* FePd2Cu (I4/mmm): HSE06 (remark: doubtful: the cells may be in different spin or electronic states, so their differences needn't come from the stated change) net magnetic moment 1.03 μB/atom
* FeNiB (Ima2): PBEsol net magnetic moment 0.70 μB/atom
* monoclinic TiMnO4 (0 0 1) surface (P2/c, no. 13), film 4.9 angstroms in thickness: r2SCAN (remark: not the ground state) net magnetic moment 0.50 μB/atom
* monoclinic Mn4FeNi5 (C2/m, no. 12): r2SCAN net magnetic moment 2.29 μB/atom
* hexagonal URhIn (P-62m, no. 189): HISS net magnetic moment 0.79 μB/atom
* tetragonal CrPd4 (0 0 1) surface (I4/m, no. 87), film 3.9 angstroms in thickness: MS1 (remark: not the ground state) net magnetic moment 0.66 μB/atom
* Y6MnSn2, (10-10) film, about 14 Å thick (on the ordered crystal's own axes), with Pb for the outermost Sn: PBEsol net magnetic moment 0.00 μB/atom
* KNaGdTaO5 (P4/nmm), (100) surface, 5.6 Å film: r2SCAN net magnetic moment 0.78 μB/atom
* tetragonal Cs2ReFBr5 (I4mm, no. 107): HSE06 (remark: not the ground state) net magnetic moment 0.33 μB/atom
* rhombohedral Ru2Ni3Cu2 (R-3m, no. 166): PBEsol net magnetic moment 0.23 μB/atom
* cubic Co8N (1 1 1) surface (Fm-3m, no. 225), film 8.2 angstroms in thickness: PBEsol net magnetic moment 1.30 μB/atom
* trigonal CoNiCu2 (P3m1, no. 156): HSE06 net magnetic moment 0.67 μB/atom
* hexagonal FeCo5 (10-10) surface (P-62m, no. 189), film 7.4 angstroms in thickness: r2SCAN net magnetic moment 1.96 μB/atom
* orthorhombic SrCrMn2F8 (1 0 0) surface (Cmmm, no. 65), film 7.0 angstroms in thickness: HSEsol (remark: not the ground state) net magnetic moment 1.17 μB/atom
* rock-salt AmP (0 0 1) surface, film 11.2 angstroms in thickness: PBEsol net magnetic moment 3.00 μB/atom
* monoclinic Pb2RuBiO6 (0 0 1) surface (P21/c, no. 14), film 16.6 angstroms in thickness: r²SCAN+rVV10 (remark: not the ground state) net magnetic moment 0.30 μB/atom
* Ag2Cu2TeO6 (C2/m), (010) surface, 4.4 Å film: HSEsol (remark: not the ground state) net magnetic moment 0.18 μB/atom
* monoclinic MnAsS4 (C2/m, no. 12): HSE06 net magnetic moment 0.38 μB/atom
* monoclinic VSi2O6 (0 0 1) surface (C2/c, no. 15), film 7.5 angstroms in thickness: r2SCAN net magnetic moment 0.11 μB/atom
* LaCrF6 (Fm-3m): PBEsol net magnetic moment 0.38 μB/atom
* orthorhombic Pt3Ni (Pmmm, no. 47): PBEsol net magnetic moment 0.28 μB/atom
* Mn4GaAl, (100) film, about 8 Å thick ({110} on the underlying tetragonal axes), with Si for the outermost Al: r2SCAN net magnetic moment 1.96 μB/atom
* VRhAs, slab model of the (100) surface, thickness ~12 Å, Sb replacing the outermost As atoms: r2SCAN (remark: doubtful) net magnetic moment 0.12 μB/atom
* monoclinic Ti2ZrMoSe8 (C2/m, no. 12), atomically thin sheet, 1-layer: LDA net magnetic moment 0.00 μB/atom
* cubic Ba2CaFeO6 (1 1 0) surface (Fm-3m, no. 225), film 5.8 angstroms in thickness: LDA net magnetic moment 0.22 μB/atom
* cubic VCr3Pt12 (Im-3m, no. 229): LDA net magnetic moment 0.56 μB/atom
* hexagonal Fe2Mo (10-10) surface (P63/mmc, no. 194), film 8.0 angstroms in thickness: PBEsol net magnetic moment 0.55 μB/atom
* orthorhombic MnPd5Ni6 (Pmm2, no. 25): PBEsol (remark: doubtful) net magnetic moment 0.75 μB/atom
* Co2AgCu (R-3m), (11-20) surface, 6.5 Å film: r2SCAN net magnetic moment 0.95 μB/atom
* tetragonal CsCuF3 (1 0 1) surface (P4/mbm, no. 127), film 11.7 angstroms in thickness: r2SCAN (remark: doubtful) net magnetic moment 0.20 μB/atom
* Pt6Ni5P (Immm), (001) surface, 11.5 Å film: BEEF-vdW net magnetic moment 0.37 μB/atom
* monoclinic PbMnBr4 (P2/m, no. 10), atomically thin sheet, 3 layers thick: rVV10 net magnetic moment 0.83 μB/atom